oxygen vacancy (V_O) in the vicinity of the GeO₂/Ge(001) interface, 1.9 Å into the amorphous GeO2 from interface 1, total charge 0, reaction: Ge-Ge + HF → Ge-F + H-Ge; DFT (r2SCAN) (remark: one path at one site in one model; an end point may not be fully relaxed; the products have a lower arrangement; not checked against measurements); E_a,rev: 1.32 eV; E_FS − E_IS: 0.46 eV
zirconium silicate (ZrSiO₄) in I4₁/amd, P at the Si position, charge 0, spin 1/2, about Cs symmetry, nucleus: P with 4 O at 1.52 to 1.55 Å, part of the defect, 3.69 Å from the atom with the most spin; r2SCAN on HSE06 geometries (remark: this charge is never the stable one); Voronoi atomic spin population ρ: 0.012 electrons
ceria (CeO₂) in Fm3̄m, Pd at an interstitial site, chemical potentials referenced to the elemental phases; hybrid DFT (HSE06) (remark: a lower state may be missing; a hybrid suits this metal reservoir poorly; not checked against measurements); defect formation energy with E_F halfway between the VBM and CBM: 2.17 eV; equilibrium charge state for a mid-gap Fermi level: 2 e; formation energy E_f of the defect with charge +4 for a Fermi level at the top of the valence band: -4.06 eV; formation energy E_f of the defect with charge +2 for a Fermi level at the top of the valence band: -1.46 eV; formation energy E_f of the defect with charge +1 for a Fermi level at the top of the valence band: 0.93 eV; formation energy E_f of the defect with charge 0 for a Fermi level at the top of the valence band: 3.79 eV
fluorinated anatase TiO₂ (001) surface bearing 4.7 terminal F/nm², etch step *TiF + HCl(g) → *TiF-Cl + H (on 1 O) (HCl splitting its H-Cl bond), surface area of 1.28 nm² per cell; r2SCAN+rVV10 (remark: the saddle covers only a later part of the step); Ti-Cl separation at the saddle point (bond formed in the reaction): 2.60 angstrom; interatomic Cl-H distance in the activated complex (bond cleaved by the reaction): 1.38 angstrom; lower bound on the imaginary-mode wavenumber of the transition state: 306 cm^-1